Simulation summary

hybrid DFT (HSE06) run on Zr6C2N (space group P-31m, no. 162) finished: formation enthalpy = -0.92 eV per atom
DFT (LDA) run on HfZrB2 (space group P4/mmm) finished: electronic density of states near the Fermi level (within about 0.2 eV) = 0.581 states/eV per atom, ⟨v_F⟩ = 6.450 10⁵ m/s
hybrid DFT (HSE06) run on Si5Ge2Sn3 (space group Imm2, no. 44) finished: calculated VBM–CBM gap = 0.51 eV
MACE-MPA-0+D3(BJ) (machine-learned potential) run on Sr3Bi2O4Te2 (space group R-3m, no. 166) finished: formation enthalpy = -1.80 eV per atom
SCAN run on Ru-Pt-Al compound Ru3PtAl4 (space group R-3m, no. 166), +1.5% biaxial strain parallel to (0001) finished: calculated VBM–CBM gap = 0.00 eV
HISS run on Ni2Pd2SbAs (space group P4mm, no. 99) finished: calculated VBM–CBM gap = 0.00 eV
DFT-PBEsol run on Al6BAs7 (space group R3m, no. 160), at the lattice parameters of Al6BP7 finished: electron effective mass = 0.17 m₀
DFT (r2SCAN) run on Sc-Ru-Pd-Zn compound Sc4RuPd2Zn (space group R-3m, no. 166) finished: density ρ = 6.595 g/cm3, mean nearest-neighbour distance = 2.778 Å, cell length a = 4.624 Å, unit-cell edge length c = 22.81 Å, mean distance d_avg of the 8 nearest atoms from the Ru site = 2.795 Å
DFT (r2SCAN) run on Zr6C (space group P-31m) finished: mean atomic volume = 21.3 A^3/atom
r²SCAN+D3(BJ) run on C16H4F6P2O2 (space group P-1) finished: formation enthalpy = -0.43 eV per atom
rev-vdW-DF2 run on Tl2Al2Se3Te (space group Pm, no. 6) finished: mean atomic volume = 29.4 A^3/atom
DFT (r2SCAN) run on Cu5Si (copper silicide) (space group C2/m, no. 12) finished: electronic density of states near the Fermi level (within about 0.2 eV) = 0.273 states/eV per atom